Mg2TaPt4Si3 (P-4m2) by PBEsol => elastic tensor component C44 23.58 GPa, Hill-averaged Poisson ratio 0.402, isotropic aggregate VP 4.397 km s⁻¹, transverse wave speed cT in a polycrystalline solid 1.780 km s⁻¹, elastic Debye temperature θD 234.7 K
SnNi3 (Pm-3m), lattice fixed to that of Ni3Fe by PBEsol => elastic tensor component C44 201.8 GPa, largest single-site spin moment (m_max) 0.000 μ_B, Hill-averaged Poisson ratio 0.328, isotropic aggregate VP 7.151 km s⁻¹, transverse wave speed cT in a polycrystalline solid 3.622 km s⁻¹, elastic Debye temperature θD 550.3 K